Simulation summary

## ALD surface step NH3* + Cl* → NH2* + HCl* on Mo(110) with 8.9 nm⁻² of preadsorbed Cl, 1.12 nm² cell
RPBE//rev-vdW-DF2 results
remark: not checked against measurements; the layer rearranges into a higher form than its reference, and a lower one may exist
ΔrE for separately adsorbed species: -0.01 eV

## cleavage of hydrogen from surface-bound C2H4, with CH2CH and H both staying adsorbed, on TaSi2(10-12) terminated by silicon
r²SCAN+rVV10//rev-vdW-DF2 results
remark: not checked against measurements
ΔrE for separately adsorbed species: -0.19 eV

## the reaction H2* → 2 H* on Ir(111) precovered with 7.8 F per nm², 1.03 nm² cell
RPBE//rev-vdW-DF2 results
remark: not checked against measurements; an adsorbed state may be short-lived
ΔrE for separately adsorbed species: -0.13 eV

## cleavage of fluorine from surface-bound SiF2I, with SiFI and F both staying adsorbed, on NiSi2(111) terminated by silicon
rev-vdW-DF2 results
remark: not checked against measurements
ΔrE for separately adsorbed species: 0.14 eV

## bare Ru(0001), reaction [C4H9S]* + Ru(tmm)(CO)3 → [C4H9S]Ru(tmm)(CO)2* + CO (Ru(tmm)(CO)3 = tricarbonyl(trimethylenemethane)ruthenium) at a full inhibitor layer of butanethiol (bound by BuSH → C4H9S* + ½ H2; 5.7 per nm²), less one molecule per cell,, 1.57 nm² cell
rev-vdW-DF2//r²SCAN+rVV10 results
remark: not checked against measurements; other bonds change too
reaction energy including product desorption, relative to the separated reactants: 0.47 eV

## the reaction Co(CH2CHCH2)* → Co* + CH2CHCH2* on Si-terminated CoSi2(111) precovered with 16.1 Si per nm², 1.12 nm² cell
r²SCAN+rVV10//rev-vdW-DF2 results
remark: this method puts whole depositions too far uphill
ΔrE for separately adsorbed species: 0.24 eV

## Al2O3 glass, reaction Al-O + NH3 → Al-NH2 + H-O of one molecule with one Al-O bond, at one 1.75 Å bond picked for a low product, with the attacked Al bonded to 4 O, and the leaving O to 2 Al at an angle of 141° to the bond
r²SCAN on r²SCAN+rVV10 geometries results
remark: the same calculation in r2SCAN+rVV10 missed its lab check on reaction energies; a learned potential made the glass; other bonds change too; the search is unsure in glasses with a metal; the molecule splits at another bond first; the attacked bond doesn't fully break
product-state energy with the free molecule plus empty glass as the zero of energy (negative = more stable): 0.03 eV

## bare (111) face of copper, reaction Hf(MeCp)2Me(OMe) → Hf(MeCp)2(OMe)* + Me* (Hf(MeCp)2Me(OMe) = methoxo(methyl)bis(methylcyclopentadienyl)hafnium) at a full inhibitor layer of butanethiol (bound by BuSH → C4H9S* + ½ H2; 6.1 per nm²), less one molecule per cell,, 1.48 nm² cell
rev-vdW-DF2//r²SCAN+rVV10 results
remark: not checked against measurements; a product has no bond to the surface, and might desorb; a surface atom is drawn up, over an unknown barrier
reaction energy from the separated reactants to the adsorbed products: 1.23 eV

## the reaction CH2OH* → CHOH* + H* on Co/Si-terminated CoSi(100)
rev-vdW-DF2 results
remark: not checked against measurements
ΔrE for separately adsorbed species: 0.24 eV

## (110) NiAl with 4.3 F nm⁻² on its terrace, etch step *AlF2 + *F → AlF3(g) (the Al is an adatom, and takes F from the terrace), 0.92 nm² cell
r²SCAN+rVV10 results
remark: not checked against measurements
ΔE_rxn including desorption of the products: 1.44 eV
reaction energy to the adsorbed products, before desorption: -0.75 eV
desorption energy of the product molecule: 2.19 eV
ΔE_rxn with the product adsorbed in its lowest-energy form found: -0.82 eV
product desorption energy from the most stable adsorption geometry found: 2.26 eV

## reaction Ir(cyclo[C(CHCH3)CHCHCHCH])* → Ir* + cyclo[C(CHCH3)CHCHCHCH]* on Si-terminated IrSi(011) (axes b < a < c)
r²SCAN+rVV10//rev-vdW-DF2 results
remark: this method puts whole depositions too far uphill
ΔrE for separately adsorbed species: 1.69 eV

## the reaction Al(CH3CH(CH3)O)I2* → Al(CH3CH(CH3)O)I* + I* on Al-terminated γ-TiAl(110)
RPBE//rev-vdW-DF2 results
remark: this method puts whole depositions too far uphill
ΔrE for separately adsorbed species: 0.01 eV

## reaction Hf(N(CH3)2)2(NH2)* → Hf(N(CH3)2)2* + NH2* on Hf/N-terminated HfN(100)
RPBE//rev-vdW-DF2 results
remark: this method puts whole depositions too far uphill; the program warned about an electronic state
ΔrE for separately adsorbed species: 0.22 eV

## the reaction TaF2* → TaF* + F* on N-terminated ε-TaN(10-11)
RPBE//rev-vdW-DF2 results
remark: this method puts whole depositions too far uphill
ΔrE for separately adsorbed species: -0.27 eV

## otherwise clean Si(001)-2×1, with its top layer of Ge, reaction GeH3* → GeH2* + H* (decomposition of an adsorbed fragment; the group's H moves to a surface Ge atom that is three or more bonds from its site, and its Ge atom bonds to a surface Ge atom that is two bonds from its site) at the two atoms of one dimer (Ge-GeH3 and Ge-H), 2.36 nm² cell
HSE06-D3(BJ)//r²SCAN+rVV10 results
remark: not checked against measurements
reaction energy to the product, at the best site found: -0.46 eV

## amorphous Si4O5N2, reaction Si-O + NH3 → Si-NH2 + H-O of one molecule with one Si-O bond, lowest found in a search over such bonds
r²SCAN+rVV10 results
remark: this method missed its lab check on reaction energies; a learned potential made the glass
product-state energy with the free molecule plus empty glass as the zero of energy (negative = more stable): -0.66 eV